Computed values

Na2CoSnO4 (#12), -2% biaxial strain in the (001) plane by r²SCAN => calculated band gap 1.40 eV
MnCo6Pt (#123), +2% uniaxial strain along [110], other dimensions held by PBEsol (remark: doubtful) => density of states within about 0.2 eV of the Fermi energy 1.150 states/eV per atom, near-E_F spin polarization -58.28 %, max. atomic spin moment m_s 2.605 μ_B, strain energy 5.758 meV/atom, stress along the uniaxial loading direction (positive for tension) 7.971 GPa
thortveitite-type cadmium pyroarsenate by LDA => calculated direct gap E_g,dir 1.836 eV
Pb6S5Se (#164) by PBEsol => calculated band gap 0.19 eV
ordered Ga1.5Al0.5O3 (#146), +3.6% uniaxial strain along [11-20], other dimensions held by PBEsol (remark: doubtful) => harmonic average of the effective mass of holes over crystal directions 1.462 m_e
A-type scandium oxide by r²SCAN => electron effective mass m* 0.93 m_e
In3Al2GaSe4Te2, two-dimensional crystal, +1.5% uniaxial strain along a shortest lattice vector by PBE+D4 => E_vac − E_VBM 5.71 eV
Na2TaNbO6 (R3), +1% biaxial strain in the (0001) plane by HSE06@PBE => calculated band gap 4.43 eV